DFT results

r2SCAN+rVV10 predicts that monoclinic VBi2CsO6 (P21/m) has a magnetic moment of 0.00 Bohr magnetons per atom.